DFT results

SnAl$_2$Ga$_4$ (No. 2); DFT (r2SCAN); energy width ΔE of the hyperbolic window 0.00 eV; mean interband ε″ (800–2500 nm) 109
Hf6CoBi2 (P-62m); DFT (r2SCAN); reflectivity (450 nm) 47 %; reflectivity (550 nm) 49 %; reflectivity (633 nm) 52 %; reflectivity (650 nm) 54 %
UK$_2$S$_3$ (No. 12); r2SCAN+rVV10; U magnetic moment 1.96 Bohr magnetons
rhombohedral Cs2K2ZnBi2 (R-3m); r2SCAN+rVV10 shifted to the HSE06 gap; static refractive index n(0) 2.50; electronic contribution to the dielectric constant 6.23; n(589 nm) 3.35; long-wavelength Δn 0.520; 589 nm birefringence 1.342; absorption threshold for vertical transitions at α = 1 μm⁻¹ 1.75 eV
TiFe$_2$Ba$_3$O$_9$ (No. 164); r2SCAN+U; oxygen 2p occupation number per atom 5.1; barycentre of the filled part of the O 2p band referenced to the valence band edge E$_v$ -2.20 eV
Y16Ru5In14 (P2/m); DFT (r2SCAN); Ru–In nearest-neighbor distance 2.81 angstrom; Y–Ru nearest-neighbor distance 2.81 angstrom; shortest In–In bond length 2.93 angstrom
BeLiAsO$_4$ (No. 82); DFT (r2SCAN); average electron effective mass 0.60 mₑ
Mn$_2$HPO$_3$F$_2$ (No. 62); r2SCAN+U; mean Bader charge on manganese atoms 1.63 e; mean Bader charge on hydrogen atoms -0.57 e; mean Bader charge on phosphorus atoms 3.66 e; mean Bader charge on oxygen atoms -1.56 e; mean Bader charge on fluorine atoms -0.84 e